First-principles data

Crystal  Symmetry  Case  Functional  Remark  Surface energy [J/m²]
(11-20) AlGaIn₂N₄ surface  No. 156  film thickness 6.7 Å  DFT-LDA  doubtful: it includes the strain energy of another functional's geometry  1.59
(100) NiCoSi₄ surface  No. 59  film thickness 3.8 Å  GGA-PBEsol  -  1.74
Al2PAs  R3m  (11-20) surface, 5.9 Å film  GGA-PBEsol  -  0.94
PtNiSi2  Pmn21  (100) surface, 5.2 Å film  SevenNet-0 (machine-learned potential)  -  1.06
(110) Ca₃BN₃ surface  No. 123  film thickness 7.6 Å  DFT-LDA  doubtful: it includes the strain energy of another functional's geometry  0.79
(010) Al₂GaAs₃ surface  No. 44  film thickness 6.1 Å  SCAN  doubtful: it includes the strain energy of another functional's geometry  0.93
(010) MoW₅ surface  No. 65  film thickness 8.9 Å  EAM (force field)  -  2.50
(100) HfZrO₄ surface  No. 119  film thickness 4.0 Å  revPBE  doubtful: it includes the strain energy of another functional's geometry  0.71
(111) antifluorite lithium selenide surface  No. 225  film thickness 6.9 Å  r²SCAN  -  0.34
(110) NbTiSi₄ surface  No. 22  film thickness 6.2 Å  GGA-PBEsol  -  2.69
(110) magnesium metavanadate surface  No. 12  film thickness 13.0 Å  DFT-LDA  doubtful: it includes the strain energy of another functional's geometry  0.87
(010) MnMo surface  No. 65  film thickness 16.9 Å  GGA-PBEsol  doubtful  2.93